GaP in R-3m, No. 166, (0001) biaxial strain, ε∥ = +1.5%, ε⊥ = 0 | MACE-MPA-0 (machine-learned potential) | E_strained − E_unstrained 5.503 meV atom⁻¹ | mean biaxial stress (tension positive) 2.670 GPa
Ga2In2SSe3, two-dimensional crystal, in-plane strain: +0.75%, biaxial | GGA-PBEsol | E_strained − E_unstrained 0.747 meV atom⁻¹ | average in-plane stress (tensile positive) 0.584 N/m
WS2, two-dimensional crystal, in-plane strain: +1.6%, biaxial | GGA-PBE | E_strained − E_unstrained 7.693 meV atom⁻¹ | average in-plane stress (tensile positive) 2.658 N/m
TiMoS3 in P21/m, -1.5% biaxial strain in the (001) plane | MACE-MPA-0 (machine-learned potential) | E_strained − E_unstrained 4.401 meV atom⁻¹ | mean biaxial stress (tension positive) -2.820 GPa
Al5PAs4 in I-4, No. 82, -4.5% (001) biaxial strain | PET-OMat-S+D3(BJ) (machine-learned potential) | E_strained − E_unstrained 34.11 meV atom⁻¹ | mean biaxial stress (tension positive) -5.791 GPa
RuO2 in P42/mnm, -2.4% biaxial strain in the (001) plane | GFN1-xTB (tight binding) | E_strained − E_unstrained 11.31 meV atom⁻¹ | mean biaxial stress (tension positive) -8.003 GPa
NiAs-type MoN in P6_3/mmc, No. 194, +2.25% (0001) biaxial strain | SevenNet-0 (machine-learned potential) | E_strained − E_unstrained 17.70 meV atom⁻¹ | mean biaxial stress (tension positive) 11.96 GPa
LiBiS2 in P4/mmm, +2.25% biaxial strain in the (001) plane | GGA-PBEsol | E_strained − E_unstrained 9.960 meV atom⁻¹ | mean biaxial stress (tension positive) 3.151 GPa